Calculated properties

amorphous InGaZnO₄ surface with 6.9 OH groups per nm², band of the symmetric C-H stretch of CH3 bonded to N (2 modes per cell) at the reacting site before the step O-H* + O-SiMe2(NMe2)* → (O)2SiMe2* + HNMe2 (earlier: SiMe2(NMe2)2 binds at O-H and loses NMe2 as HNMe2), in-plane cell area of 1.2 nm²; r2SCAN+rVV10 (remark: such values missed their lab check in r2SCAN+rVV10; one small patch, and a learned potential made the glass); position of the band's lowest-lying mode in the harmonic approximation 2962 cm⁻¹; highest harmonic frequency in the band 2970 cm⁻¹
thermal atomic layer deposition of Ir by exposing Ir(211) to (η⁵-C₅H₅)Ir(C₂H₄)₂, O₂ and H₂ in that order, doses: 10 Pa for 2 s then 100 Pa for 10 s then 100 Pa for 10 s, with 5 s purges; a mean-field microkinetic model on rev-vdW-DF2 (worse than guessing on published processes) (remark: this model missed its lab check; every site acts as a step edge in the model; the precursor already loosens a ligand as it lands; the model has no sink for the precursor's carbon, so any that stays limits growth; no growth of Ir, with solid C favoured; that may be false, as this functional puts deposition too far uphill; a gap in growth may be false, as a full layer can jam in the model); net Ir growth per cycle at 100 °C 0.00 atoms/nm²
MgO, Ti-B pair (TiMg–BMg), global-minimum configuration found for each charge state; r²SCAN (remark: not checked against measurements); E(+/2+) - E_VBM 4.14 eV; pressure dependence of the (+2/+1) level above E_V, d(E_T − E_V)/dP 5 meV/GPa; shift per unit pressure of the (+2/+1) trap depth measured from the conduction band edge, E_C − E_T 56 meV/GPa
slab of Ge(110) whose top-layer atoms are each capped with one H, etch step (*Ge)(*GeH)GeF2 + HCl(g) → (*GeH)GeClF2 + *GeH (HCl breaking the Ge-Ge back bond; once the site has reacted with 1 HF), simulation cell of 1.36 nm²; r2SCAN+rVV10; outward dipole moment of the cell at the TS relative to the unreacted surface -0.11 e Å; Hirshfeld charge on the reacting Cl atom at the transition state 0.06 e; Hirshfeld charge on the reacting H atom at the transition state 0.04 e; out-of-plane dipole change per cell with the reaction products still adsorbed (relative to the surface before reaction, positive outwards) -0.38 e Å
rhombohedral LaAlO3 (R-3c), interstitial Pd, in the lowest form on its migration path; r²SCAN (remark: rough, as the host's stress is far from linear; depends on the cell's size; not checked against measurements); minimum principal component of the elastic dipole tensor, charge state +2, Fermi level at the valence band maximum (positive for expansion) 19.6 eV; intermediate principal component of the defect elastic dipole in charge state +2, Fermi energy at the valence-band maximum, positive for a defect that expands the host 21.8 eV; highest principal component of the elastic dipole tensor, P_max (charge state +2, Fermi level at the valence band maximum, positive for expansion of the host) 39.0 eV
short-circuited stack of SrO-terminated SrRuO₃(001) bottom electrode, tetragonal P4mm BaTiO₃ (001) film and Pd(001) top electrode, 17 cation layers ending in TiO₂, cubic perovskite SrRuO₃ and fcc Pd coherently strained to the film, ideal abrupt interfaces, single-domain, P ↓; LDA on r2SCAN+rVV10 geometries (remark: not checked against measurements; sensitive to spin; a band edge is near the Fermi level in r2SCAN+rVV10, so carriers may spill into the film); out-of-plane electric field E_z inside the film (negative if antiparallel to P) -1.2 MV/cm
hafnon (HfSiO₄), substitutional Fe on the Hf site (FeHf), spin magnetic moments of 6 and 5 μB in charge states 0 and -1, respectively; DD-r2SCAN (remark: the spin is unsure; from an extrapolated curve; such values missed their lab check); reorganization energy in charge state 0, from the optimized geometry of charge state -1 1.32 eV; Huang-Rhys parameter for charge state 0, from the relaxed geometry of charge state -1 35
amorphous ternary oxide containing indium and zinc in a mole ratio of 5 to 1, In atom (bonded to 5 O; 2.81 Å from the defect) at an O vacancy with one H 3.7 Å away (charge -1; as H on metal; the missing O was bonded to 3 In; the metals nearest to the vacant site are In at 1.9 Å, In at 2.0 Å, In at 2.4 Å, In at 2.7 Å and Zn at 4.0 Å); HSE06 on r2SCAN geometries (remark: such values missed their lab check, which had only other elements; a learned potential made the glass; the structure isn't a minimum in HSE06; it may ionize in a larger cell; metals trap two of the electrons, and in HSE06 such forms are almost never as stable as charge +1); QCC C_Q for In-115 252 MHz
splitting of the Si–Cl bond in Si(SiH₃)₃–Cl (a cluster mimicking Si after halogen-based etching) on reaction with HF under aqueous conditions, microsolvated by 6 extra waters, 1 mol/L etchant, associative route; r2SCAN-D4/SMD//B3LYP-D4 (remark: this method missed its lab check; the change with temperature is unreliable; rough, as its top isn't a saddle); decadic logarithm of the Eyring–Polanyi rate per bond in s⁻¹ at 80 °C with etchant at 1 mol dm⁻³ 6.2
pristine molybdenum (110) substrate, Ru atom (bonded to 6 C, and to 4 Mo of the surface) of intact adsorbed RuCp2, adsorbed at an areal density of 0.89/nm²; RPBE ΔSCF on r2SCAN+rVV10 geometries (remark: its lab check passed, but had no case like this; partly dissociated, with a bond stretched by over 18%; its calibration, in a metal, may not carry over; less sure for a transition metal in a compound); BE(Ru 3d5/2) relative to the Fermi edge with single-line experimental calibration 279.76 eV
a free-standing (100) film of 6 cation layers cut from polar orthorhombic (Pca21) HfO2, polar axis c, bare; PBEsol on r2SCAN+rVV10 geometries (remark: not checked against measurements; it may have no barrier to the lower form; only metastable); specific surface energy (mean of both faces) 1.63 J/m2; energy above the bulk monoclinic (P21/c) polymorph 489.2 meV per cation; magnitude of the vacuum potential step across the slab 0.00 eV
ZrB₂ (P6/mmm), dissolved Ir, chemical potentials bounded by the elemental phases or spontaneous vacancy formation, competing compounds not considered; PBEsol on r2SCAN geometries (remark: the same calculation in r2SCAN missed its lab check; may not be converged with the cell's size; this route is in doubt); activation energy for Zr-vacancy-mediated diffusion at equilibrium under Zr-rich conditions, referenced to the most stable site 12.36 eV; Q (V_Zr mechanism, equilibrium, B-rich, from the most stable site) 6.72 eV
gaseous Ni(PF3)2, name: bis(trifluorophosphine)nickel; binary-encounter-Bethe (BEB) theory on G0W0 levels//ωB97X-D3(BJ) (remark: not checked against measurements); Maxwellian electron-impact ionization rate coefficient at T_e = 2 eV 4.7e-16 m³/s; Maxwellian electron-impact ionization rate coefficient at T_e = 3 eV 2.9e-15 m³/s; Maxwellian electron-impact ionization rate coefficient at T_e = 5 eV 1.6e-14 m³/s; Maxwellian electron-impact ionization rate coefficient at T_e = 10 eV 8.7e-14 m³/s
cubic Y2O3 (Ia-3), Zr on Y's site next to a vacancy of O, in its lowest form at each charge; r²SCAN (remark: the supercell may bias an open shell's anisotropy; not checked against measurements); min. slope of formation energy vs. (001) biaxial tensile strain across orientational variants of the defect, charge 0 17 meV/%; upper bound over defect orientations of the formation energy change per unit tensile biaxial strain in the (001) plane, defect charge 0 34 meV/%; minimum ∂E_form/∂ε over orientations, uniaxial tension along [110] with lateral relaxation, charge state 0 -7 meV/%; maximum ∂E_form/∂ε over orientations, uniaxial tension along [110] with lateral relaxation, charge state 0 35 meV/%
PtAl2 (Fm-3m), Si migration by the vacancy mechanism, on Al's site, paired with a vacancy of Al; r²SCAN (remark: not checked against measurements); solute–vacancy binding enthalpy at 0 K (positive when the pair is bound) 0.14 eV
amorphous ternary oxide containing indium and gallium in a mole ratio of 1 to 5, O atom (of a hydroxyl; neighbours Ga at 1.86 Å (which has 4 O), In at 2.11 Å (6 O); H at 0.986 Å; 0.99 Å from the defect) at interstitial H (charge -1; as a hydroxyl; nearest metals Ga at 2.2 Å, Ga at 2.4 Å, In at 2.7 Å, In at 3.0 Å and Ga at 3.2 Å); LAK on r2SCAN geometries (remark: such values missed their lab check; a learned potential made the glass; metals trap two of the electrons, and in HSE06 such forms are almost never as stable as charge +1; includes a lasting rearrangement of the glass); C_Q(¹⁷O) 5.70 MHz; quadrupolar asymmetry parameter η_Q 0.63